First-principles data

[r2SCAN+rVV10 with HSE06 band edges] CdHgTe2 (P-4m2), Fe dopant on a Cd site: transition level above valence band (+1/0) = 0.31 eV, transition level below conduction band (+1/0) = 0.41 eV
[r2SCAN with HSE06 band edges] GaVO4 (C2/m), interstitial O, in the growth that favours it most: formation energy with Fermi level at valence band top (charge +2) = 0.17 eV, formation energy with Fermi level at valence band top (charge +1) = 1.15 eV, formation energy with Fermi level at valence band top (charge 0) = 2.75 eV, formation energy with Fermi level at valence band top (charge -2) = 6.64 eV
[r2SCAN with HSE06 band edges] HgAg4Ge2S7 (Cc), Tb dopant on a Hg site, optimal growth conditions for forming the defect: formation energy with Fermi level at valence band top (charge +1) = -0.18 eV, formation energy with Fermi level at valence band top (charge 0) = 1.43 eV, formation energy with Fermi level at valence band top (charge -1) = 3.10 eV
[r2SCAN] monoclinic hafnium oxide (P21/c), complex of a Ba dopant on a Hf site and a Ca dopant on a Hf site (remark: the host may rearrange around Ba_Hf–Ca_Hf(0); the host may rearrange around Ba_Hf(0); the host may rearrange around Ca_Hf(0)): binding energy (positive if they attract) (Ba_Hf(0) + Ca_Hf(0) → Ba_Hf–Ca_Hf(0)) = 1.70 eV
[r2SCAN+rVV10] SnZnCu2TeSe3 (110) surface (Cm), outermost layer Cu, subsurface Se: work function = 5.29 eV
[r2SCAN] BaLa2PtO5 (P4/mbm), (110) surface, ending in half a plane of Ba2O2 over La, from the bulk band edges: ionization potential = 2.56 eV
[HSE06] double perovskite MgLa2GeO6 (10-14) surface, outermost layer O, subsurface O and La2MgGeO2, from the bulk band edges: ionization potential = 7.41 eV
[HSE06] α-Al2O3 (R-3c), Ca on Al's site next to Zn on Al's site: net spin moment (charge 0) = 0 μB, net spin moment (charge -1) = 1 μB, net spin moment (charge -2) = 0 μB